First-principles data

formula, symmetry, theory, result
(001)-oriented tetragonal Y2Bi3Te surface, P4/nmm, r2SCAN+rVV10, surface energy 0.60 J/m2
VMn2Co3Ge2P, Amm2, DFT-PBEsol, phonon-limited resistivity at 300 K along the best direction 90.19 μΩ cm; mean spin polarisation of a current that phonons alone scatter 56 %; size of the mean spin polarisation of a current that phonons alone scatter 56 %; largest spin polarisation along any direction of a current that phonons alone scatter 80 %
tetragonal NaBiSiS4, P4/nnc, DFT-r2SCAN, net magnetic moment 0.00 μB/atom
monoclinic CsNbO2F2, Pc, DFT-r2SCAN, shear modulus 25 GPa; Young's modulus 65 GPa
monoclinic In4SeS3, Pm, r2SCAN+rVV10, bulk modulus 34 GPa
ZrNbC2, P4/nmm, PBEsol with the coupling to phonons, Sommerfeld coefficient γ 5.47 mJ/(mol K²)
orthorhombic AlBO3, Cmcm, DFT-r2SCAN, formation energy -2.91 eV/atom
orthorhombic SrSc2O4, Cmcm, DD-RSH-CAM with spin-orbit coupling, theoretical band gap 5.86 eV
calcite-type InBO3, -, DFT-HSE06, theoretical least direct gap 5.28 eV
(12-32)-oriented rhombohedral Sc3Ti4N7 surface, R3, DFT-r2SCAN, surface energy 1.45 J/m2
(311)-oriented spinel CuCr2Te4 surface, -, DFT-r2SCAN, surface energy 0.62 J/m2
(100)-oriented tetragonal Na2W2O5N surface, P4/mmm, DFT-r2SCAN, surface energy 1.18 J/m2